DFT results

bare, unpassivated (0001) surface of the α polymorph of Al₂O₃, surface Al atom (bonded to 3 O, and to P of the adsorbate; 0.3 Å above the adsorbate-free surface's top heavy atom) beside intact adsorbed PH3, coverage 0.73 per nm² | r2SCAN ΔSCF on r2SCAN+rVV10 geometries (remark: its lab check passed, but had no case like this) | E_B(Al 2p3/2) − E_B(substrate Al 2p3/2): -0.24 eV | Al 2p3/2 initial-state shift vs. the substrate line: -0.49 eV | Al 2p3/2 core-level shift from the substrate line (final-state part only): 0.25 eV